First-principles data

Task: estimate the DFT-r2SCAN result for substitutional vanadium on the platinum site in fluorite-type PtSn2 (1 in every 8 substituted).
Answer: DOS within ~0.4 eV of E_F 0.314 states/eV per atom, electron spin polarization in an energy window around E_F 8.63 %, total spin magnetic moment of the cell 2.38 μB and max. atomic spin moment m_s 2.185 μB

Task: estimate the HSEsol result for substitutional copper on the manganese site (Cu_Mn) (site 1 of 2) in YScMn2CSi2 (space group Cm) (1 in every 8 substituted).
Answer: DOS within ~0.4 eV of E_F 0.404 states/eV per atom, electron spin polarization in an energy window around E_F 11.98 %, total spin magnetic moment of the cell 17.74 μB and max. atomic spin moment m_s 2.852 μB

Q: What does DFT-r2SCAN give for VPd2Zn (space group P4/mmm)?
A: The DOS within ~0.4 eV of E_F is 0.648 states/eV per atom.

Task: estimate the DFT-r2SCAN result for substitutional gallium on the boron site (Ga_B) in VW2B2 (space group P4/mbm) (1 in every 12 substituted).
Answer: DOS within ~0.4 eV of E_F 0.426 states/eV per atom

Q: What does DFT-PBEsol give for a neutral Sn-on-Ti antisite in Ti3SnH (space group Pm-3m) (35-atom cell)?
A: The DOS within ~0.4 eV of E_F is 0.888 states/eV per atom.

Q: What does r2SCAN+rVV10 give for Hf3Zr4N7 (space group R3)?
A: The DOS within ~0.4 eV of E_F is 0.321 states/eV per atom.

Task: estimate the HISS result for Fe5Al8 (space group I-43m).
Answer: DOS within ~0.4 eV of E_F 0.253 states/eV per atom, electron spin polarization in an energy window around E_F 4.74 % and max. atomic spin moment m_s 2.892 μB

Q: What does DFT-r2SCAN give for substitutional phosphorus on the carbon site (P_C) (site 1 of 7) in Hf3Ta3NbC7 (space group I4mm) (14.3% P substitution)?
A: The DOS within ~0.4 eV of E_F is 0.272 states/eV per atom.

Task: estimate the DFT (LDA) result for YbPdTl (space group P31m).
Answer: DOS within ~0.4 eV of E_F 0.438 states/eV per atom

Q: What does DFT (LDA) give for substitutional germanium on the silicon site (Ge_Si) in Sr2RuRhSi2 (space group P-4m2) (25% Ge substitution)?
A: The DOS within ~0.4 eV of E_F is 0.514 states/eV per atom.

Q: What does DFT-PBEsol give for a neutral Hf-on-Y antisite in Y2HfP3 (space group I4/mmm) (30-atom cell)?
A: The DOS within ~0.4 eV of E_F is 0.290 states/eV per atom.

Q: What does TASK give for a neutral P vacancy (9-fold site) in HfV6P4 (space group P-6m2) (33-atom cell)?
A: The DOS within ~0.4 eV of E_F is 0.680 states/eV per atom.

Task: estimate the vdW-DF-C09 result for BaNb4O6 (space group P4/mmm).
Answer: DOS within ~0.4 eV of E_F 0.274 states/eV per atom

Task: estimate the DFT (LDA) result for a neutral plutonium-on-platinum antisite (Pu_Pt) in PuPt (space group Cmcm) (24-atom supercell).
Answer: DOS within ~0.4 eV of E_F 3.336 states/eV per atom, electron spin polarization in an energy window around E_F 81.58 %, total spin magnetic moment of the cell 70.22 μB and max. atomic spin moment m_s 5.123 μB

Q: What does DFT-HSE06 give for LaNi3Zn2 (space group P6/mmm)?
A: The DOS within ~0.4 eV of E_F is 0.358 states/eV per atom.

Q: What does DFT-HSE06 give for Sc10In3Sb3 (space group P-62m)?
A: The DOS within ~0.4 eV of E_F is 0.506 states/eV per atom.

Task: estimate the DFT-HSE06 result for substitutional bismuth on the titanium site (Bi_Ti) (site 1 of 2) in gamma-Ti3O5 (1 in every 12 substituted) (remark: doubtful: the run may have ended in a false, metastable or unconverged electronic or spin state).
Answer: DOS within ~0.4 eV of E_F 0.219 states/eV per atom

Task: estimate the HISS result for a neutral zinc-on-aluminum antisite (Zn_Al) in Mg3ZnAl3Ge2 (space group P31m) (27-atom supercell).
Answer: DOS within ~0.4 eV of E_F 0.213 states/eV per atom

Q: What does DFT-PBEsol give for substitutional tungsten on the scandium site (W_Sc) (3-fold site) in Sc4GaN3 (space group P63/mmc) (12.5% W substitution)?
A: The DOS within ~0.4 eV of E_F is 0.304 states/eV per atom.

Task: estimate the DFT-HSE06 result for substitutional carbon on the nitrogen site (C_N) in LaN2 (space group I4/mmm) (2.5% C substitution) (remark: doubtful: the cells may differ in a second way, such as a distortion that only some of them made, so their differences needn't come from the stated change).
Answer: DOS within ~0.4 eV of E_F 0.350 states/eV per atom

Q: What does HISS give for substitutional manganese on the cobalt site (Mn_Co) in RuCoCu2 (space group P4/mmm) (1 in every 9 substituted)?
A: The DOS within ~0.4 eV of E_F is 0.360 states/eV per atom, the electron spin polarization in an energy window around E_F is -21.64 %, the total spin magnetic moment of the cell is 35.53 μB and the max. atomic spin moment m_s is 4.149 μB.

Task: estimate the r2SCAN+rVV10 result for substitutional cadmium on the gallium site (Cd_Ga) in Sc3Rh4Ga (space group R-3m) (1 in every 4 substituted).
Answer: DOS within ~0.4 eV of E_F 0.280 states/eV per atom

Q: What does r2SCAN-L give for Mg10NiRh7Bi2 (space group I4/mmm) (close pair)?
A: The DOS within ~0.4 eV of E_F is 0.487 states/eV per atom.

Task: estimate the HISS result for Ga substituting for Si (3-fold site) in ZrPtSi2 (space group Cmcm) (1 in 36).
Answer: DOS within ~0.4 eV of E_F 0.184 states/eV per atom